AgCu3O2 (space group Cmce, orthorhombic) (-1% (001) biaxial strain) was studied in PET-OMAD-S (machine-learned potential), where its energy relative to the unstrained structure equals 0.280 meV per atom and its average of the two in-plane principal stresses (tension taken as positive) equals -0.312 GPa.